Simulation summary

formula & symmetry & system & functional & remark & result \\
\hline
4H-SiC & P63mc & Mg on Si's site next to a vacancy of C, on the hexagonal site of C and the quasi-cubic site of Si, net spin 1 μB at charge -1 and 0 μB at charge -2, in a metastable form at charge -1 & r²SCAN & such values missed their lab check & relaxation energy (charge -1, from the geometry of charge -2) 0.45 eV; Huang Rhys factor (charge -1, from the geometry of charge -2) 9.2; effective phonon energy (charge -1, along the -1/-2 configuration coordinate) 42 meV; relaxation energy (charge -2, from the geometry of charge -1) 0.37 eV; Huang Rhys factor (charge -2, from the geometry of charge -1) 7.5; effective phonon energy (charge -2, along the -1/-2 configuration coordinate) 41 meV \\
monoclinic HfO$_{2}$ & - & bromine at the oxygen position ($\mathrm{Br_{O}}$), on the O site with 3 Hf neighbours at a mean 2.08 Å, net spin 1 μB at charge +2 and 0 μB at charge +1 & HISS & it has rearranged away from the named sites; one charge is never the lowest (negative U); such values missed their lab check & relaxation energy (charge +2, from the geometry of charge +1) 1.33 eV; Huang Rhys factor (charge +2, from the geometry of charge +1) 50; effective phonon energy (charge +2, along the +2/+1 configuration coordinate) 23 meV; relaxation energy (charge +1, from the geometry of charge +2) 1.54 eV; Huang Rhys factor (charge +1, from the geometry of charge +2) 56; effective phonon energy (charge +1, along the +2/+1 configuration coordinate) 24 meV \\
low quartz (SiO$_{2}$) & - & arsenic–vacancy complex ($\mathrm{As_{Si}}$–$\mathrm{V_{O}}$), net spin 0 μB at charge +1 and 1 μB at charge 0, in a metastable form at charge +1 & HISS & such values missed their lab check & relaxation energy (charge +1, from the geometry of charge 0) 2.02 eV; Huang Rhys factor (charge +1, from the geometry of charge 0) 90; effective phonon energy (charge +1, along the +1/0 configuration coordinate) 19 meV; relaxation energy (charge 0, from the geometry of charge +1) 2.27 eV; Huang Rhys factor (charge 0, from the geometry of charge +1) 97; effective phonon energy (charge 0, along the +1/0 configuration coordinate) 20 meV \\
InGaZnO$_{4}$ & P2/m & aluminum–vacancy complex ($\mathrm{Al_{Ga}}$–$\mathrm{V_{O}}$), with its cations ordered, on the O site with 1 Ga + 3 In neighbours at a mean 2.15 Å, net spin 0 μB at charge +2 and 1 μB at charge +1 & r²SCAN & one charge is never the lowest (negative U); the pair isn't bound at some charges; one charge would lose its carrier to a band; such values missed their lab check & relaxation energy (charge +2, from the geometry of charge +1) 0.82 eV; Huang Rhys factor (charge +2, from the geometry of charge +1) 31; effective phonon energy (charge +2, along the +2/+1 configuration coordinate) 20 meV; effective phonon energy (charge +1, along the +2/+1 configuration coordinate) 17 meV; emission width at 0 K (hole capture at charge +1) 0.42 eV \\